{"formula": "MgLaNi2Si2", "sg": "P-3m1", "case": "neutral Si vacancy, 24-atom cell, from the pure elements", "xc": "HSE", "remark": "doubtful: it includes the strain energy of another functional's geometry", "defect formation energy [eV]": 1.89}
{"formula": "LiSrZnF6", "sg": "No. 149", "case": "neutral interstitial Li, 27-atom supercell, elemental reference states", "xc": "SOGGA11", "remark": "doubtful: it includes the strain energy of another functional's geometry", "defect formation energy [eV]": -5.10}
{"formula": "Cs4AuBr3", "sg": "Cmmm", "case": "neutral Br vacancy (site 2 of 2), 32-atom cell, from the pure elements", "xc": "HSE", "defect formation energy [eV]": 4.18}
{"formula": "SrMgCu2", "sg": "No. 194", "case": "neutral interstitial Cu, 32-atom supercell, elemental reference states", "xc": "r²SCAN+SOC", "remark": "doubtful: it includes the strain energy of another functional's geometry", "defect formation energy [eV]": 0.80}
{"formula": "W2MoVTe8", "sg": "No. 156", "case": "neutral vacancy on the W sublattice (site 1 of 2), 36-atom supercell, elemental reference states", "xc": "PET-OMat-S (machine-learned potential)", "remark": "doubtful: it includes the strain energy of another functional's geometry", "defect formation energy [eV]": 2.13}
{"formula": "ScPd5In2", "sg": "I4/mmm", "case": "neutral Sc vacancy, 32-atom cell, from the pure elements", "xc": "MACE-MPA-0 (machine-learned potential)", "defect formation energy [eV]": 4.02}
{"formula": "Ga3BN2P2", "sg": "No. 156", "case": "neutral vacancy on the N sublattice (next to 4 Ga), 32-atom supercell, elemental reference states", "xc": "HSE", "remark": "doubtful: it includes the strain energy of another functional's geometry", "defect formation energy [eV]": 2.51}
{"formula": "La3RhAl3Ge2", "sg": "P31m", "case": "neutral Ge-on-Al antisite, 27-atom cell, from the pure elements", "xc": "SevenNet-l3i5 (machine-learned potential)", "defect formation energy [eV]": 0.09}
{"formula": "Sc2IrO6", "sg": "No. 136", "case": "neutral vacancy on the O sublattice (site 1 of 2), 36-atom supercell, elemental reference states", "xc": "GGA-PBEsol", "defect formation energy [eV]": 2.72}
{"formula": "In4P3As", "sg": "No. 156", "case": "neutral vacancy on the In sublattice (site 4 of 4), 32-atom supercell, elemental reference states", "xc": "PET-MAD-S 1.6 (machine-learned potential)", "defect formation energy [eV]": 4.33}
{"formula": "Sr2LaSbO6", "sg": "No. 14", "case": "neutral vacancy on the Sb sublattice, 40-atom supercell, elemental reference states", "xc": "SevenNet-0 (machine-learned potential)", "defect formation energy [eV]": 12.60}
{"formula": "Zr6PtPd", "sg": "No. 200", "case": "neutral Zr antisite on the Pt site, 32-atom supercell, elemental reference states", "xc": "HSE", "remark": "doubtful: it includes the strain energy of another functional's geometry", "defect formation energy [eV]": 3.80}
{"formula": "MgLa2Ni4Sb3", "sg": "No. 115", "case": "neutral vacancy on the La sublattice, 30-atom supercell, elemental reference states", "xc": "PET-OMat-S (machine-learned potential)", "defect formation energy [eV]": 3.61}
{"formula": "FrAsTeO6", "sg": "P312", "case": "neutral Li interstitial, 27-atom cell, from the pure elements", "xc": "DFT-LDA", "remark": "doubtful: it includes the strain energy of another functional's geometry", "defect formation energy [eV]": 0.48}
{"formula": "Ti2Ru3Ir3Al4", "sg": "Imm2", "case": "neutral Ru vacancy (site 2 of 3), 24-atom cell, from the pure elements", "xc": "HSE", "remark": "doubtful: it includes the strain energy of another functional's geometry", "defect formation energy [eV]": 2.74}
{"formula": "CoPt4Ni3", "sg": "No. 12", "case": "neutral Ni antisite on the Pt site (next to 6 Ni and 6 Pt), 24-atom supercell, elemental reference states", "xc": "r²SCAN+rVV10", "remark": "doubtful: it includes the strain energy of another functional's geometry", "defect formation energy [eV]": 0.37}
{"formula": "Ag7Sn", "sg": "Fm-3m", "case": "neutral Sn vacancy, 32-atom cell, Sn-rich", "xc": "GGA-PBEsol", "defect formation energy [eV]": 1.40}
{"formula": "Ge6SnSe8", "case": "neutral vacancy on the Ge sublattice in a sheet, 30-atom supercell, elemental reference states", "xc": "HSE", "remark": "doubtful: it includes the strain energy of another functional's geometry", "defect formation energy [eV]": 0.44}
{"formula": "La3YNi8", "sg": "No. 8", "case": "neutral vacancy on the La sublattice (next to 1 La, 12 Ni and 3 Y), 36-atom supercell, elemental reference states", "xc": "GGA-PBEsol", "defect formation energy [eV]": 0.31}
{"formula": "Nb4AuZnC2", "sg": "No. 187", "case": "neutral vacancy on the Zn sublattice, 32-atom supercell, elemental reference states", "xc": "r²SCAN", "defect formation energy [eV]": 2.43}
{"formula": "Cs2SnZn2Te4", "sg": "No. 2", "case": "neutral interstitial Sn, 27-atom supercell, elemental reference states", "xc": "r²SCAN-L", "remark": "doubtful: it includes the strain energy of another functional's geometry", "defect formation energy [eV]": 2.17}
{"formula": "Cu4Te2S", "sg": "No. 11", "case": "neutral vacancy on the Cu sublattice (site 2 of 3), 28-atom supercell, elemental reference states", "xc": "HSE", "remark": "doubtful: it includes the strain energy of another functional's geometry", "defect formation energy [eV]": 0.83}
{"formula": "Ga3Al3P5As", "sg": "No. 3", "case": "neutral Ga antisite on the Al site (next to 4 P), 24-atom supercell, elemental reference states", "xc": "PET-OMAD-S (machine-learned potential)", "defect formation energy [eV]": 0.33}
{"formula": "Ta3Mo2Cr3N4", "sg": "No. 99", "case": "neutral vacancy on the Ta sublattice (site 3 of 3), 48-atom supercell, elemental reference states", "xc": "PET-OMat-S (machine-learned potential)", "defect formation energy [eV]": 2.60}
{"formula": "Y4GeBi2Te", "sg": "No. 10", "case": "neutral Bi antisite on the Ge site, 32-atom supercell, elemental reference states", "xc": "GGA-PBEsol", "defect formation energy [eV]": -0.22}
{"formula": "WVS2Se2", "sg": "No. 6", "case": "neutral vanadium antisite on the W site (site 2 of 2), 24-atom supercell, elemental reference states", "xc": "r²SCAN+D3(BJ)", "defect formation energy [eV]": -0.23}
{"formula": "In5AlP4As2", "sg": "No. 6", "case": "neutral Al antisite on the P site (site 4 of 4), 24-atom supercell, elemental reference states", "xc": "optPBE-vdW", "remark": "doubtful: it includes the strain energy of another functional's geometry", "defect formation energy [eV]": 2.60}
{"formula": "AgGeTaO5", "sg": "C2/c", "case": "neutral H interstitial, 32-atom cell, from the pure elements", "xc": "GGA-PBEsol", "defect formation energy [eV]": 1.02}
{"formula": "Ba2Pt4InSn", "sg": "No. 164", "case": "neutral Sn antisite on the Pt site (next to 3 Pt and 3 Sn), 32-atom supercell, elemental reference states", "xc": "GGA-PBEsol", "remark": "doubtful", "defect formation energy [eV]": 0.46}
{"formula": "ScRu2P2", "sg": "I4/mmm", "case": "neutral Ru vacancy, 25-atom cell, from the pure elements", "xc": "OFR2", "remark": "doubtful: it includes the strain energy of another functional's geometry", "defect formation energy [eV]": 1.37}
{"formula": "FePtCu2", "sg": "No. 119", "case": "neutral vacancy on the Fe sublattice, 32-atom supercell, elemental reference states", "xc": "SevenNet-0 (machine-learned potential)", "defect formation energy [eV]": 0.58}
{"formula": "Ta3Si2", "sg": "No. 127", "case": "neutral vacancy on the Si sublattice, 30-atom supercell, Si-rich conditions", "xc": "SCAN+rVV10", "remark": "doubtful: it includes the strain energy of another functional's geometry", "defect formation energy [eV]": 1.91}